ordered Sr0.5Ca0.5SnN2 (R-3m) by r²SCAN+rVV10 → magnetic moment 0.00 μ_B/atom
ordered CdTe0.6Se0.4 (R3m) by rev-vdW-DF2 → magnetic moment 0.00 μ_B/atom
Tl6GeI10 (P-31c) by r²SCAN+rVV10 → magnetic moment 0.00 μ_B/atom
potassium silver mercury selenide KAgHgSe2 (Cmc21) by r²SCAN+rVV10 → magnetic moment 0.00 μ_B/atom
V7S8 (P-3m1) by DFT-PBE → magnetic moment 0.07 μ_B/atom
Hf2OSe3 (P21/m) by r²SCAN+rVV10 → magnetic moment 0.00 μ_B/atom
CsVF3 (Pm-3m) by DFT (r2SCAN) → magnetic moment 0.00 μ_B/atom
calcium thorium nitride CaThN2 (I41/amd) by hybrid DFT (HSE06) → magnetic moment 0.00 μ_B/atom